First-principles data

formula  system  functional  remark  result
Si-Ge bond breaking by H2O in the water-solvated Si(GeH3)3-GeH3 cluster model of SiGe  microsolvated by 3 additional waters, in pure water, associative channel, not the lowest located  LC-ωPBE-D3(BJ)/SMD//B3LYP-D4  this method missed its lab check; ωB97M-V's barriers for Ge and SiGe are far above those from measured etch rates  Gibbs energy barrier at 25 °C (largest rise from the reactants or any minimum reached first) 158.2 kJ/mol
aqueous cleavage of the Si-O bond of SiH-O at a corner of the cage Si4O6, whose other corners bear H (a cluster model of hydrogen silsesquioxane) by water  microsolvated by 3 additional waters, in pure water, associative channel, not the lowest located  PBE0-D3(BJ)/SMD//B3LYP-D4  this method missed its lab check; rough, as a constrained structure stands in for a saddle  Gibbs energy barrier at 25 °C (largest rise from the reactants or any minimum reached first) 55.7 kJ/mol
H3O⁺-promoted hydrolysis of the Ge–Cl bond of Ge(OH)3-Cl in aqueous acid  with 3 extra explicit water molecules and 1 M etchant, via an associative route other than the lowest route identified  ωB97M-V/C-PCM//B3LYP-D4  this method missed its lab check; probably too high, as the hydronium must stay beside the bond  Gibbs energy barrier at 25 °C (largest rise from the reactants or any minimum reached first) 94.6 kJ/mol
ethylenediamine-assisted hydrolysis of the Si–O bond in the low-k organosilicate cluster model Si(OSiH3)2(CH3)–OSiH3 in aqueous solution  associative pathway, 3 additional explicit waters, etchant concentration 1 mol/L  ωB97M-V/C-PCM//B3LYP-D4  this method missed its lab check  Gibbs energy barrier at 25 °C (largest rise from the reactants or any minimum reached first) 60.5 kJ/mol; log10 of the Eyring rate per bond in s⁻¹ (25 °C, 1 mol/L of etchant) 2.2
wet-chemical Si-Ge bond oxidation in SiGe (Si(GeH3)(OH)2-GeH3 cluster) by aqueous H2O2 containing HCl  stepwise oxidation by 1 molar preassociated etchant with 3 added explicit waters  PBE0-D3(BJ)/SMD//B3LYP-D4  this method missed its lab check; ωB97M-V's barriers for Ge and SiGe are far above those from measured etch rates  Gibbs energy barrier at 25 °C (largest rise from the reactants or any minimum reached first) 78.8 kJ/mol; log10 of the Eyring rate per bond in s⁻¹ (25 °C, 1 mol/L of preassociated etchant) -1.0
H3O⁺-assisted hydrolysis of Al(OH)2(H2O)–NHAl(OH)2(H2O) (a cluster mimicking AlN) at the Al–N bond in water  3 extra explicit H2O, [etchant] = 1 M, hydrolysis pathway  LC-ωPBE-D3(BJ)/SMD//B3LYP-D4  this method missed its lab check; the metal has fewer neighbors than in many solids, so may react far more easily than its film; the metal may hold too few waters; ωB97M-V's barriers on metals are below measured ones; forms with a further bridge, which can be much lower, were left out  Gibbs energy barrier at 25 °C (largest rise from the reactants or any minimum reached first) 64.6 kJ/mol; log10 of the Eyring rate per bond in s⁻¹ (25 °C, 1 mol/L of etchant) 1.5
wet-etch step in which aqueous F⁻ breaks the Ge-O bond of the GeO2 cluster model GeF3-OGe(OH)3  associative pathway, 3 additional explicit waters, etchant concentration 1 mol/L  ωB97M-V/C-PCM//B3LYP-D4  this method missed its lab check  Gibbs energy barrier at 25 °C (largest rise from the reactants or any minimum reached first) 41.3 kJ/mol; log10 of the Eyring rate per bond in s⁻¹ (25 °C, 1 mol/L of etchant) 5.6
the aqueous cleavage of the Si-H bond of Si(OSiH3)3-H (a cluster model of silicon's native oxide) by HF  3 further explicit waters, etchant at 1 mol/L, associative path  ωB97M-V/SMD//B3LYP-D4  this method missed its lab check  Gibbs energy barrier at 25 °C (largest rise from the reactants or any minimum reached first) 83.3 kJ/mol; log10 of the Eyring rate per bond in s⁻¹ (25 °C, 1 mol/L of etchant) -1.8; log10 of the second-order Eyring rate constant per bond in L mol⁻¹ s⁻¹ (25 °C, dilute limit) -1.8